LuKS₂ in #166, +1.5% biaxial strain in the (10-10) plane; PBEsol+D3(BJ); computed smallest direct gap 2.780 eV
CrHfN₂ in #123; PET-OMat-S (machine-learned potential); shear modulus (Hill average) 127.5 GPa; Young's modulus (Hill average) 320.3 GPa; elastic constant C11 399.5 GPa; elastic constant C12 147.5 GPa; elastic constant C13 105.2 GPa; elastic constant C33 456.9 GPa
Ge2ZrTiO6 in I4mm; PBE; mean electron mass 0.45 m_e
Al₂KRbBr₈ in #65; PBEsol; density 3.564 g/cm³; mean distance to the nearest neighbour 2.696 Å; lattice constant a 9.673 Å; lattice constant b 9.674 Å; lattice constant c 8.142 Å; mean distance from the Br site to its first shell of neighbours 2.500 Å